When a La dopant on a Zr site next to a Ti dopant on a Hf site in ordered Hf0.5Zr0.5O2 in Pc (polar orthorhombic phase, Hf and Zr in alternate (001) planes, charge 0, spin 1/2, about C1 symmetry, nucleus: Zr with 7 O at 2.03 to 2.29 Å, 2.17 Å from the atom with the most spin) is calculated with hybrid DFT (HSE06) (remark: a lower, rearranged state exists; the isotropic part lacks core polarization), the ⁹¹Zr anisotropic hyperfine coupling constant b (A∥ = a + 2b) is -0.49 MHz.